Calculated properties

Compound & Symmetry & Case & Functional & Remark & Result & measured \\
\hline
Y$_2$LuLaO$_6$ & Pm & - & r2SCAN meta-GGA & - & atomic volume 14.1 Å3/atom & - \\
NbZrSi$_2$ & Pmmm & at 7.5 GPa & GGA-PBEsol & without LO-TO splitting & highest phonon wavenumber at q = 0 (without LO–TO splitting) 414 cm⁻¹ & - \\
MnCdSe$_2$ & Cm & -1.6% biaxial strain in the (010) plane & DFT-LDA & - & harmonic average of the effective mass of holes over crystal directions 0.555 m_0; largest local spin magnetic moment μ$_{spin}$ 4.519 Bohr magnetons & - \\
Ni3Si & Fm-3m & - & r2SCAN meta-GGA & doubtful: it includes the strain energy of another functional's geometry & ΔH$_f$ -0.34 eV atom⁻¹ & Ni3Si (Pm-3m): formation enthalpy = -149.1 kJ/mol (298 K) \\
In3AuSn & Cm & - & GGA-PBE & - & ΔH$_f$ -0.06 eV atom⁻¹ & - \\
K$_{4}$ZnAsP & R3m & ε_[11$\bar{2}$0] = +3%, uniaxial & GGA-PBEsol & - & atomic volume 35.1 Å3/atom & - \\
AlGa$_2$YN$_4$ & Pm & - & PET-OMAD-S (machine-learned potential) & - & arithmetic mean of the Voigt and Reuss shear moduli 61.63 GPa; Young's modulus E in the Hill approximation 163.3 GPa & - \\
Ruddlesden–Popper Sr3V2O7 & I4/mmm & - & GGA-PBEsol & - & unit cell dimension a 3.795 angstrom; c 20.19 angstrom; ρ$_{calc}$ 5.444 g/cc; mean distance to the closest neighbouring atom 2.073 angstrom & a = 3.839, c = 20.25 Å (tetragonal, polycrystal, powder X-ray diffraction) \\
TiNi$_2$O$_5$ & C2/c & - & r2SCAN meta-GGA & - & total magnetic moment per atom 0.25 μB/atom & - \\
NiRuCo$_2$ & Cmmm & - & GGA-PBEsol & - & atomic volume 11.2 Å3/atom & - \\
NiFe$_3$B$_2$ & Cmcm & +2% biaxial strain in the (001) plane & r2SCAN meta-GGA & - & unit cell dimension a 7.252 angstrom; b-axis lattice constant 7.411 angstrom; c 4.111 angstrom; ρ$_{calc}$ 7.451 g/cc; mean distance to the closest neighbouring atom 2.142 angstrom; min. Fe–1NN distance 2.192 angstrom & - \\
Mn$_2$CaSe$_4$ & Fd-3m & - & GGA-PBE & - & atomic volume 25.3 Å3/atom & - \\
MgTiTa2O8 & P2 & - & HSE06 hybrid DFT & - & calculated E$_g$ (direct) 4.484 eV & - \\
KBSi2O6 & P212121 & -3% uniaxial strain along [001] & PET-OMat-S+D3(BJ) (machine-learned potential) & - & strain energy E$_s$ 4.785 meV per atom; uniaxial stress σ (positive in tension) -4.186 GPa & - \\
1T'-TaTe$_2$ & - & -1% biaxial strain in the (001) plane & LDA+SOC & - & density of states N(E) averaged over approximately E$_F$ ± 0.2 eV 0.386 states/eV per atom & - \\
MgSc7 & P-6m2 & +2.4% biaxial strain in the (0001) plane & DFT-LDA & - & unit cell dimension a 6.563 angstrom; c 4.956 angstrom; ρ$_{calc}$ 3.045 g/cc; mean distance to the closest neighbouring atom 3.113 angstrom; min. Mg–1NN distance 3.134 angstrom; longest center-to-vertex distance in the Mg coordination polyhedron 3.282 angstrom & - \\
GaScO$_3$ & Pnma & +1.5% uniaxial strain along [001], other dimensions held & r2SCANh & - & calculated energy band gap 5.47 eV & - \\
NiCo$_2$ & Cm & +3% uniaxial strain along [001], other dimensions held & r2SCAN meta-GGA & - & mean distance to the closest neighbouring atom 2.449 angstrom; min. Co–1NN distance 2.441 angstrom; longest center-to-vertex distance in the Co coordination polyhedron 2.528 angstrom & - \\
TaSi$_3$C$_2$Ge$_2$ & P3m1 & - & rVV10 & - & ΔH$_f$ 0.22 eV atom⁻¹ & - \\
SnTiPb$_2$O$_6$ & Pmm2 & - & HSE06 hybrid DFT & - & calculated E$_g$ (direct) 3.465 eV & - \\
In & Im-3m & - & LDA (VWN) & - & total DOS at the Fermi energy 0.471 states/eV per atom & - \\
BaSrZr2O6 & P4/mmm & at 6 GPa & MACE-MPA-0+D3(BJ) (machine-learned potential) & - & atomic volume 14.3 Å3/atom & - \\
GeO2 & I41/amd & - & GW (G0W0 from PBEsol) & - & calculated E$_g$ (direct) 5.185 eV & GeO2 (rutile, P42/mnm): band gap = 4.68 eV \\
V4S7Se & R3m & - & GGA-PBEsol & - & density of states N(E) averaged over approximately E$_F$ ± 0.4 eV 0.653 states/eV per atom; spin polarization near the Fermi level 18.88 %; largest local spin magnetic moment μ$_{spin}$ 0.964 Bohr magnetons & - \\
GeBi$_2$Te$_4$ & - & sheet, -1.6% biaxial strain in its plane & HSE06@PBE & doubtful & E$_{vac}$ − E$_{CBM}$ 4.24 eV & - \\
Hg$_4$SeTe$_3$ & R3m & - & PET-MAD-S 1.6+D3(BJ) (machine-learned potential) & - & C44 7.92 GPa & - \\
trigonal Cu1 Mg1 O2 & P3m1 & - & r2SCAN meta-GGA & - & density of states N(E) averaged over approximately E$_F$ ± 0.2 eV 0.432 states/eV per atom; spin polarization near the Fermi level -84.65 %; largest local spin magnetic moment μ$_{spin}$ 0.624 Bohr magnetons & - \\
ScYBN$_3$ & P3m1 & - & GGA-PBEsol & - & atomic volume 10.2 Å3/atom & - \\
MoWS$_2$Te$_2$ & - & sheet & GGA-PBEsol & - & IP 5.10 eV & - \\
Mn$_5$HgSe$_2$Te$_4$ & P3m1 & - & PET-OMat-S (machine-learned potential) & - & ΔH$_f$ -0.15 eV atom⁻¹ & - \\
Cu$_7$LiO$_4$ & C2/m & - & GGA-PBEsol & doubtful & m$_e$* 3.39 m_0 & - \\
Os$_4$Cu$_3$CaO$_{12}$ & Im-3 & - & MACE-MPA-0 (machine-learned potential) & - & bulk elastic modulus 218 GPa & - \\